Calculated properties

YZr4Ru5 (R-3m) / r²SCAN / density: 8.97 g/cm³ / energy above competing phases: 13 meV/atom / cohesive energy: 6.49 eV/atom / states at Fermi level: 0.26 per eV per atom
CaFeO(AsO4) (P212121) / r²SCAN+U / density: 4.15 g/cm³ / energy above competing phases: 49 meV/atom
Ga8GeO14 (Pmc2_1) / r²SCAN / density: 4.83 g/cm³ / energy above competing phases: 72 meV/atom / cohesive energy: 4.87 eV/atom
TiMo3As4 (Pm) / r²SCAN / density: 8.00 g/cm³ / energy above competing phases: 26 meV/atom / cohesive energy: 4.60 eV/atom / states at Fermi level: 0.61 per eV per atom
MnPd5Ge (P4/mmm) / r²SCAN / density: 10.10 g/cm³ / energy above competing phases: 3 meV/atom / cohesive energy: 4.39 eV/atom / states at Fermi level: 0.28 per eV per atom
GaPb2Sb (I-42d) / r²SCAN+rVV10 / density: 7.22 g/cm³ / energy above competing phases: 227 meV/atom / cohesive energy: 2.88 eV/atom / states at Fermi level: 0.12 per eV per atom
ZrNbCF (R3m) / r²SCAN / density: 5.34 g/cm³ / cohesive energy: 6.59 eV/atom / states at Fermi level: 0.439 per eV per atom
Sc30Ti6N36Cl (P1), spin polarization neglected / r²SCAN / density: 4.40 g/cm³ / cohesive energy: 6.43 eV/atom / states at Fermi level: 0.137 per eV per atom